Calculated properties

Within r²SCAN, Y3Cu2 [P4/mbm, no. 127] (remark: the crystal is unstable) is found to have an energy liberated on incorporation of H2 of 2.74 eV per molecule.
Within r²SCAN, Zr6PtBi2 [P-62m, no. 189] is found to have an energy liberated on incorporation of H2 of 1.52 eV per molecule and a relative mass taken up as H2 in the first step of 0.37 %.
Sc6Ni2Ru [Immm, no. 71] was studied in r²SCAN (remark: the crystal is unstable), where its energy liberated on incorporation of H2 equals 2.26 eV per molecule.
Y4Mg3Tl [R-3m, no. 166] was studied in r²SCAN (remark: the crystal is unstable), where its energy liberated on incorporation of H2 equals 2.39 eV per molecule.
Within r²SCAN, Zr4IrGa [P4/mcc] (remark: the crystal is unstable) is found to have an energy liberated on incorporation of H2 of 2.32 eV per molecule.
Within r²SCAN, Zr6ZnSn [P-6m2, no. 187] (remark: the crystal is unstable) is found to have an energy liberated on incorporation of H2 of 2.14 eV per molecule.